DFT results

Compound; Space group; Functional; Result
K2Mg(SeO4)2·6H2O; P2_1/c, No. 14; r²SCAN shifted to the HSE06 gap; "refractive index at 589 nm (perpendicular to the bc plane) 1.54; refractive index at 589 nm (along b) 1.54; refractive index at 589 nm (along c) 1.55"
HfCaTeO6; P-31c, No. 163; r²SCAN shifted to the HSE06 gap; "refractive index at 589 nm (across c) 1.91; refractive index at 589 nm (along c) 1.80"
C8H7EuO9S; P-1, No. 2; r²SCAN+rVV10 shifted to the HSE06 gap; "refractive index at 589 nm (at 52° from b) 1.61; refractive index at 589 nm (at 33° from a) 1.79; refractive index at 589 nm (at 22° from c) 1.89"
Bi2S2BrCl; Pmm2, No. 25; r²SCAN shifted to the HSE06 gap+SOC; "refractive index at 589 nm (along a) 3.47; refractive index at 589 nm (along b) 5.65; refractive index at 589 nm (along c) 3.16"
FrAu2As; Cmcm; r²SCAN+rVV10 shifted to the HSE06 gap; "refractive index at 589 nm (along a) 4.00; refractive index at 589 nm (along b) 2.70; refractive index at 589 nm (along c) 2.90"
K3ReCl7; Cm; r²SCAN+rVV10 shifted to the HSE06 gap; "refractive index at 589 nm (at 15° from c) 1.79; refractive index at 589 nm (at 32° from a) 1.80; refractive index at 589 nm (along b) 1.82"
Mg2RuO4; P4122; r²SCAN shifted to the HSE06 gap; "refractive index at 589 nm (across c) 1.79; refractive index at 589 nm (along c) 1.13"
Cr10BaO15; Cmce, No. 64; r²SCAN+U shifted to the HSE06 gap; "refractive index at 589 nm (along a) 1.83; refractive index at 589 nm (along b) 1.28; refractive index at 589 nm (along c) 1.66"